First-principles data

We ran r²SCAN + Boltzmann transport with electron-phonon scattering on ScNi2 intermetallic (Fd-3m, No. 227) (remark: this method missed its lab check on Hall coefficients for a constant mean free path) and found that its ordinary low-field Hall coefficient R_H at 295 K (negative for electrons) is 2.59 ×10⁻¹⁰ m³/C and its Hall mobility limited by electron-phonon scattering at T = 295 K is 9.7 cm2/V·s.

We ran LAK + Boltzmann transport with a constant mean free path on Mo2As3 (C2/m) (r2SCAN structure, axes b < c < a) (remark: the same calculation in r2SCAN missed its lab check; a component's sign depends on the scattering that is assumed; so anisotropic that a polycrystal's value can lie far from the mean) and found that its low-field ordinary Hall constant at 295 K, averaged over field directions (positive if hole-like) is 6.32 ×10⁻¹⁰ m³/C.

We ran r²SCAN+SOC + Boltzmann transport with a constant mean free path on yttrium iridium germanide (Y2Ir3Ge5) (Ibam, No. 72) (r2SCAN cell and atomic positions, with b > a > c) (remark: the same calculation in r2SCAN missed its lab check) and found that its low-field Hall coefficient R_0 for H ∥ a at T = 295 K is 2.73 ×10⁻¹⁰ m³/C, its ordinary R_H (B ∥ b, B → 0, 295 K) is -1.08 ×10⁻¹⁰ m³/C, its ordinary part of the weak-field Hall coefficient at 295 K for H//c (R_H < 0 if electron-like) is 9.30 ×10⁻¹⁰ m³/C and its low-field ordinary Hall constant at 295 K, averaged over field directions (positive if hole-like) is 3.65 ×10⁻¹⁰ m³/C.

We ran r²SCAN + Boltzmann transport with a constant relaxation time on NbIr intermetallic (Pmma, No. 51) (r2SCAN-relaxed structure, b < c < a) (remark: this method missed its lab check on Hall coefficients for a constant mean free path) and found that its low-field Hall coefficient R_0 for H ∥ a at T = 295 K is 1.28 ×10⁻¹⁰ m³/C, its ordinary R_H (B ∥ b, B → 0, 295 K) is 1.73 ×10⁻¹⁰ m³/C, its ordinary part of the weak-field Hall coefficient at 295 K for H//c (R_H < 0 if electron-like) is 0.913 ×10⁻¹⁰ m³/C and its low-field ordinary Hall constant at 295 K, averaged over field directions (positive if hole-like) is 1.31 ×10⁻¹⁰ m³/C.

We ran HSE06 + Boltzmann transport with a constant mean free path on CaAg2 intermetallic (Imma, No. 74) (r2SCAN-relaxed structure, a < b < c) (remark: the same calculation in r2SCAN missed its lab check) and found that its low-field Hall coefficient R_0 for H ∥ a at T = 295 K is -6.92 ×10⁻¹⁰ m³/C, its ordinary R_H (B ∥ b, B → 0, 295 K) is -2.11 ×10⁻¹⁰ m³/C, its ordinary part of the weak-field Hall coefficient at 295 K for H//c (R_H < 0 if electron-like) is -2.97 ×10⁻¹⁰ m³/C and its low-field ordinary Hall constant at 295 K, averaged over field directions (positive if hole-like) is -4.00 ×10⁻¹⁰ m³/C.

We ran r²SCAN+SOC + Boltzmann transport with a constant mean free path on ZrCl (zirconium monochloride) (R-3m, No. 166) (crystal structure from r2SCAN) (remark: the same calculation in r2SCAN missed its lab check; without dispersion, so weakly bound layers or chains may lie too far apart; the lattice has imaginary phonons at 295 K in one or more functionals; the mean Hall coefficient's sign depends on the scattering that is assumed; so anisotropic that a polycrystal's value can lie far from the mean; numerically unsure, as it hardly conducts in one direction) and found that its low-field Hall coefficient R_0 for H ∥ a at T = 295 K is -156 ×10⁻¹⁰ m³/C, its ordinary part of the weak-field Hall coefficient at 295 K for H//c (R_H < 0 if electron-like) is -27.4 ×10⁻¹⁰ m³/C and its low-field ordinary Hall constant at 295 K, averaged over field directions (positive if hole-like) is -113 ×10⁻¹⁰ m³/C.

We ran r²SCAN + Boltzmann transport with a constant relaxation time on Ba (Fm-3m) (r2SCAN structure) (remark: this method missed its lab check on Hall coefficients for a constant mean free path; the lattice has imaginary phonons at 295 K in one or more functionals) and found that its ordinary low-field Hall coefficient R_H at 295 K (negative for electrons) is 45.0 ×10⁻¹⁰ m³/C.

When NbBe12 intermetallic (I4/mmm, No. 139) (crystal structure from r2SCAN) is calculated with LAK + Boltzmann transport with a constant relaxation time (remark: the same calculation in r2SCAN missed its lab check on Hall coefficients for a constant mean free path), the low-field Hall coefficient R_0 for H ∥ a at T = 295 K is 4.55 ×10⁻¹⁰ m³/C, the ordinary part of the weak-field Hall coefficient at 295 K for H//c (R_H < 0 if electron-like) is 9.23 ×10⁻¹⁰ m³/C and the low-field ordinary Hall constant at 295 K, averaged over field directions (positive if hole-like) is 6.11 ×10⁻¹⁰ m³/C.

When YHg intermetallic (Pm-3m, No. 221) (crystal structure from r2SCAN) is calculated with r²SCAN + Boltzmann transport with a constant mean free path (remark: this method missed its lab check; the mean Hall coefficient's sign depends on the scattering that is assumed), the ordinary low-field Hall coefficient R_H at 295 K (negative for electrons) is 1.09 ×10⁻¹⁰ m³/C.

When Y3Pd2 intermetallic (R-3, No. 148) (crystal structure from r2SCAN) is calculated with PBEsol + Boltzmann transport with a constant mean free path (remark: the same calculation in r2SCAN missed its lab check; a lower, magnetic state may exist), the low-field Hall coefficient R_0 for H ∥ a at T = 295 K is -2.10 ×10⁻¹⁰ m³/C, the ordinary part of the weak-field Hall coefficient at 295 K for H//c (R_H < 0 if electron-like) is 1.37 ×10⁻¹⁰ m³/C and the low-field ordinary Hall constant at 295 K, averaged over field directions (positive if hole-like) is -0.944 ×10⁻¹⁰ m³/C.

When YBi2Cu2O4Se2 (I4/mmm, No. 139) (crystal structure from r2SCAN) is calculated with LAK + Boltzmann transport with a constant relaxation time (remark: the same calculation in r2SCAN missed its lab check on Hall coefficients for a constant mean free path; so anisotropic that a polycrystal's value can lie far from the mean; numerically unsure, as it hardly conducts in one direction), the low-field Hall coefficient R_0 for H ∥ a at T = 295 K is -5.63 ×10⁻¹⁰ m³/C, the ordinary part of the weak-field Hall coefficient at 295 K for H//c (R_H < 0 if electron-like) is 9.58 ×10⁻¹⁰ m³/C and the low-field ordinary Hall constant at 295 K, averaged over field directions (positive if hole-like) is -0.562 ×10⁻¹⁰ m³/C.

We ran HSE06 + Boltzmann transport with a constant mean free path on mitrofanovite Pt3Te4 (crystal structure from r2SCAN) (remark: the same calculation in r2SCAN missed its lab check; without dispersion, so weakly bound layers or chains may lie too far apart; so anisotropic that a polycrystal's value can lie far from the mean) and found that its low-field Hall coefficient R_0 for H ∥ a at T = 295 K is 4.07 ×10⁻¹⁰ m³/C, its ordinary part of the weak-field Hall coefficient at 295 K for H//c (R_H < 0 if electron-like) is 4.72 ×10⁻¹⁰ m³/C and its low-field ordinary Hall constant at 295 K, averaged over field directions (positive if hole-like) is 4.29 ×10⁻¹⁰ m³/C.

When magnesium nickel silicide (Mg2Ni3Si) (R-3m, No. 166) (crystal structure from r2SCAN) is calculated with PBEsol + Boltzmann transport with a constant relaxation time (remark: the same calculation in r2SCAN missed its lab check on Hall coefficients for a constant mean free path; a component's sign depends on the scattering that is assumed; so anisotropic that a polycrystal's value can lie far from the mean), the low-field Hall coefficient R_0 for H ∥ a at T = 295 K is -0.899 ×10⁻¹⁰ m³/C, the ordinary part of the weak-field Hall coefficient at 295 K for H//c (R_H < 0 if electron-like) is 1.78 ×10⁻¹⁰ m³/C and the low-field ordinary Hall constant at 295 K, averaged over field directions (positive if hole-like) is -0.007 ×10⁻¹⁰ m³/C.

When BaHg2Tl2 intermetallic (P4_2/mnm, No. 136) (crystal structure from r2SCAN) is calculated with r²SCAN+SOC + Boltzmann transport with a constant relaxation time (remark: the same calculation in r2SCAN missed its lab check on Hall coefficients for a constant mean free path; the mean Hall coefficient's sign depends on the scattering that is assumed), the low-field Hall coefficient R_0 for H ∥ a at T = 295 K is -3.08 ×10⁻¹⁰ m³/C, the ordinary part of the weak-field Hall coefficient at 295 K for H//c (R_H < 0 if electron-like) is 11.0 ×10⁻¹⁰ m³/C and the low-field ordinary Hall constant at 295 K, averaged over field directions (positive if hole-like) is 1.62 ×10⁻¹⁰ m³/C.

When Sc3Rh5B2 (P4/mbm) (r2SCAN structure) is calculated with LAK + Boltzmann transport with a constant mean free path (remark: the same calculation in r2SCAN missed its lab check; so anisotropic that a polycrystal's value can lie far from the mean), the low-field Hall coefficient R_0 for H ∥ a at T = 295 K is 7.33 ×10⁻¹⁰ m³/C, the ordinary part of the weak-field Hall coefficient at 295 K for H//c (R_H < 0 if electron-like) is 17.5 ×10⁻¹⁰ m³/C and the low-field ordinary Hall constant at 295 K, averaged over field directions (positive if hole-like) is 10.7 ×10⁻¹⁰ m³/C.

When niobium nickel arsenide (NbNiAs) (Pnma, No. 62) (r2SCAN cell and atomic positions, with c > a > b) is calculated with r²SCAN+SOC + Boltzmann transport with a constant mean free path (remark: the same calculation in r2SCAN missed its lab check), the low-field Hall coefficient R_0 for H ∥ a at T = 295 K is 28.1 ×10⁻¹⁰ m³/C, the ordinary R_H (B ∥ b, B → 0, 295 K) is 35.5 ×10⁻¹⁰ m³/C, the ordinary part of the weak-field Hall coefficient at 295 K for H//c (R_H < 0 if electron-like) is -12.8 ×10⁻¹⁰ m³/C and the low-field ordinary Hall constant at 295 K, averaged over field directions (positive if hole-like) is 17.0 ×10⁻¹⁰ m³/C.

We ran LAK + Boltzmann transport with a constant relaxation time on orthorhombic platinum silicide (Pnma, No. 62) (r2SCAN cell and atomic positions, with c > a > b) (remark: the same calculation in r2SCAN missed its lab check on Hall coefficients for a constant mean free path; the lattice has imaginary phonons at 295 K in one or more functionals; the mean Hall coefficient's sign depends on the scattering that is assumed) and found that its low-field Hall coefficient R_0 for H ∥ a at T = 295 K is 2.37 ×10⁻¹⁰ m³/C, its ordinary R_H (B ∥ b, B → 0, 295 K) is -3.83 ×10⁻¹⁰ m³/C, its ordinary part of the weak-field Hall coefficient at 295 K for H//c (R_H < 0 if electron-like) is 2.89 ×10⁻¹⁰ m³/C and its low-field ordinary Hall constant at 295 K, averaged over field directions (positive if hole-like) is 0.476 ×10⁻¹⁰ m³/C.

We ran r²SCAN + Boltzmann transport with a constant mean free path on barium iridium silicide (BaIr2Si2) (P2_1/c, No. 14) (r2SCAN-relaxed structure, b < c < a) (remark: this method missed its lab check; the bands' parts of the mean Hall coefficient nearly cancel, so unequal scattering could change even its sign; so anisotropic that a polycrystal's value can lie far from the mean) and found that its low-field ordinary Hall constant at 295 K, averaged over field directions (positive if hole-like) is 3.29 ×10⁻¹⁰ m³/C.

When strontium ruthenium arsenide (SrRu2As2) (I4/mmm, No. 139) (crystal structure from r2SCAN) is calculated with HSE06 + Boltzmann transport with a constant relaxation time (remark: the same calculation in r2SCAN missed its lab check on Hall coefficients for a constant mean free path; the mean Hall coefficient's sign depends on the scattering that is assumed), the low-field Hall coefficient R_0 for H ∥ a at T = 295 K is 4.56 ×10⁻¹⁰ m³/C, the ordinary part of the weak-field Hall coefficient at 295 K for H//c (R_H < 0 if electron-like) is -12.8 ×10⁻¹⁰ m³/C and the low-field ordinary Hall constant at 295 K, averaged over field directions (positive if hole-like) is -1.23 ×10⁻¹⁰ m³/C.

We ran r²SCAN+SOC + Boltzmann transport with a constant relaxation time on SrAl2H2 (P-3m1) (r2SCAN structure) (remark: the same calculation in r2SCAN missed its lab check on Hall coefficients for a constant mean free path; the mean Hall coefficient's sign depends on the scattering that is assumed) and found that its low-field Hall coefficient R_0 for H ∥ a at T = 295 K is -56.4 ×10⁻¹⁰ m³/C, its ordinary part of the weak-field Hall coefficient at 295 K for H//c (R_H < 0 if electron-like) is 126 ×10⁻¹⁰ m³/C and its low-field ordinary Hall constant at 295 K, averaged over field directions (positive if hole-like) is 4.30 ×10⁻¹⁰ m³/C.

When yttrium copper silicide (Y3Cu4Si4) (Immm, No. 71) (r2SCAN-relaxed structure, a < b < c) is calculated with LAK + Boltzmann transport with a constant relaxation time (remark: the same calculation in r2SCAN missed its lab check on Hall coefficients for a constant mean free path; so anisotropic that a polycrystal's value can lie far from the mean), the low-field Hall coefficient R_0 for H ∥ a at T = 295 K is 3.95 ×10⁻¹⁰ m³/C, the ordinary R_H (B ∥ b, B → 0, 295 K) is 1.17 ×10⁻¹⁰ m³/C, the ordinary part of the weak-field Hall coefficient at 295 K for H//c (R_H < 0 if electron-like) is 9.64 ×10⁻¹⁰ m³/C and the low-field ordinary Hall constant at 295 K, averaged over field directions (positive if hole-like) is 4.92 ×10⁻¹⁰ m³/C.

When cubic Laves phase LaRh2 (crystal structure from r2SCAN) is calculated with HSE06 + Boltzmann transport with a constant relaxation time (remark: the same calculation in r2SCAN missed its lab check on Hall coefficients for a constant mean free path), the ordinary low-field Hall coefficient R_H at 295 K (negative for electrons) is 2.08 ×10⁻¹⁰ m³/C.

We ran HSE06 + Boltzmann transport with a constant relaxation time on CrB-type HfAl (Cmcm, No. 63) (r²SCAN meta-GGA geometry, axes labelled b, c, a from longest to shortest) (remark: the same calculation in r2SCAN missed its lab check on Hall coefficients for a constant mean free path; so anisotropic that a polycrystal's value can lie far from the mean) and found that its low-field Hall coefficient R_0 for H ∥ a at T = 295 K is 11.6 ×10⁻¹⁰ m³/C, its ordinary R_H (B ∥ b, B → 0, 295 K) is 0.716 ×10⁻¹⁰ m³/C, its ordinary part of the weak-field Hall coefficient at 295 K for H//c (R_H < 0 if electron-like) is 1.03 ×10⁻¹⁰ m³/C and its low-field ordinary Hall constant at 295 K, averaged over field directions (positive if hole-like) is 4.44 ×10⁻¹⁰ m³/C.

When Sc4NCl6 (Pbam, No. 55) (r2SCAN cell and atomic positions, with b > a > c) is calculated with PBEsol + Boltzmann transport with a constant mean free path (remark: the same calculation in r2SCAN missed its lab check; so anisotropic that a polycrystal's value can lie far from the mean; numerically unsure, as it hardly conducts in one direction), the low-field Hall coefficient R_0 for H ∥ a at T = 295 K is -49.9 ×10⁻¹⁰ m³/C, the ordinary R_H (B ∥ b, B → 0, 295 K) is -48.4 ×10⁻¹⁰ m³/C, the ordinary part of the weak-field Hall coefficient at 295 K for H//c (R_H < 0 if electron-like) is 76.9 ×10⁻¹⁰ m³/C and the low-field ordinary Hall constant at 295 K, averaged over field directions (positive if hole-like) is -7.13 ×10⁻¹⁰ m³/C.